MgIn₂Ga₃ (space group C2/c) was studied in DFT (r2SCAN), where its absorption of a small sphere in water (400 to 700 nm) equals 4.2 μm²/μm³ and its absorption of a small sphere in water (700 to 1350 nm) equals 1.1 μm²/μm³.
HoAgSe₂ (space group P2₁2₁2₁) was studied in DFT (r2SCAN) (remark: 4f levels left out), where its gap slope with pressure equals -48.9 meV/GPa, its calculated gap slope with log volume equals 2.83 eV, its calculated least direct gap slope with log volume equals 2.83 eV and its hydrostatic bulk modulus equals 57.8 GPa.
BaTaO2N (space group P4/mmm) was studied in DFT (r2SCAN), where its mean electron effective mass equals 0.45 electron masses.
Within DFT (r2SCAN), Ti5Ta2Rh (space group Fmm2) is found to have a mean Bader charge (Ti) of 0.88 e, a mean Bader charge (Ta) of -1.15 e and a mean Bader charge (Rh) of -2.10 e.
Y₆Ge₂AsTe₃ (space group C2/m) was studied in r2SCAN+rVV10, where its field gradient Vzz (Ge) equals 0.95 ×10²¹ V/m², its field gradient's asymmetry (Ge) equals 0.23, its quadrupole coupling size (Ge) equals 4.50 MHz, its highest NQR line (Ge) equals 0.747 MHz, its field gradient Vzz (As) equals 1.00 ×10²¹ V/m² and its field gradient's asymmetry (As) equals 0.80.
Within DFT (r2SCAN), Pt₂ZnGa₃ (space group Pmc2₁) is found to have a resistivity times mean free path along worst axis of 29.1 ×10⁻¹⁶ Ω m².
Cs2KScAs2 (space group Ibam) was studied in r2SCAN+rVV10 shifted to the HSE06 gap, where its calculated onset above band gap equals 0.02 eV, its onset of direct absorption at 10 per μm equals 2.63 eV, its direct absorption at 589 nm equals 3.0 per μm and its efficiency of an ideal solar cell 0.5 μm thick by direct absorption equals 24.2 %.
Within r2SCAN+rVV10, Ba₂LaAlSe₅ (space group Cmc2₁) is found to have a calculated least direct gap slope with log volume of 1.39 eV and a hydrostatic bulk modulus of 38.2 GPa.
Within hybrid DFT (HSE06), nitryl hexafluoroarsenate (space group C2/m) is found to have a calculated band gap of 5.97 eV.
Y₃Rh₅Si₂ (space group P4/mbm) was studied in DFT (r2SCAN), where its mean Bader charge (Y) equals 1.70 e, its mean Bader charge (Rh) equals -1.25 e and its mean Bader charge (Si) equals 0.58 e.
Within r2SCAN+U, Pb₂Mn₂O₅ (space group Pnma) is found to have an electron density of states mass of 1.5 m_e, an effective density of conduction states at 300 K of 4.8e+19 per cm³, a distance to the next conduction band of its spin of 0.18 eV, a hole mass of 3.1 m_e, a hole density of states mass of 6.0 m_e and an effective density of valence states at 300 K of 3.7e+20 per cm³.
VFe₄Ir (space group C2/m) was studied in DFT (r2SCAN), where its states at the Fermi level per eV per atom of its element (V 3d) equals 0.65, its states at the Fermi level per eV per atom of its element (Fe 3d) equals 0.45 and its states at the Fermi level per eV per atom of its element (Ir 5d) equals 0.38.
tetragonal La₂CoO₄ (space group I4/mmm) was studied in hybrid DFT (HSE06), where its calculated least direct gap equals 2.21 eV.
Within DFT (r2SCAN), Ba5NbN5 (space group Pbcm) is found to have a bulk over shear modulus of 2.84, a longitudinal sound speed of 4.10 km/s, a transverse sound speed of 2.01 km/s, a mean sound speed of 2.26 km/s, a Debye temperature of 239 K and a minimum lattice thermal conductivity of 0.57 W/(m K).
TlAg(SO4)2 (space group C2/m) was studied in DFT (r2SCAN), where its mean Bader charge (Tl) equals 1.85 e, its mean Bader charge (Ag) equals 0.83 e, its mean Bader charge (S) equals 4.05 e and its mean Bader charge (O) equals -1.35 e.
La₂Mo₂Si₂C (space group C2/m) was studied in DFT (r2SCAN), where its interband ε2 (0.5 eV) equals 34, its interband ε2 (0.75 eV) equals 31, its interband ε2 (1 eV) equals 30, its interband ε2 (1.25 eV) equals 25, its interband ε2 (1.5 eV) equals 24 and its interband ε2 (2 eV) equals 20.